First-principles data

Ti3ZnN (10-10) surface (#194), film thickness 19.6 Å by OFR2 => density of states within about 0.2 eV of the Fermi level 0.609 states/eV per atom
USbAs (#129) by r2SCAN (remark: doubtful: the cells may be in different spin or electronic states, so their differences needn't come from the stated change) => density of states within about 0.4 eV of the Fermi level 1.400 states/eV per atom, spin polarisation near the Fermi level 73.49 %, largest spin moment on one atom 1.802 μB
SrCa2Mg2Ga2 (R-3m), (11-20) surface, 12.1 Å film by r2SCAN+SOC (remark: doubtful: it includes the strain energy of another functional's geometry) => surface energy 0.8 J/m²
Hf2Ni2GaBi (I-42d), (010) surface, 8.5 Å film by r2SCAN+rVV10 (remark: doubtful: the gap is so narrow that the bands may be crossed or inverted) => theoretical smallest direct gap 0.055 eV
YAgHfS4 (#74) by PBEsol => bulk modulus 72 GPa
MgLu3Rh3ZnCu (#6) by BEEF-vdW (remark: doubtful: it includes the strain energy of another functional's geometry) => energy of formation -0.6 eV per atom
Ca6Si2NF (#225) by LDA => onset of strong absorption (10 per μm) 0.874 eV, reflectance at 589 nm 42.03 %, refractive index at 589 nm 3.542, extinction coefficient at 589 nm 1.952, refractive index at 193 nm 0.777, extinction coefficient at 193 nm 1.273
Ge3STe2 (#1) by HSE06 => theoretical widest gap near the Fermi level 0.253 eV, theoretical gap between filled and empty levels 0.253 eV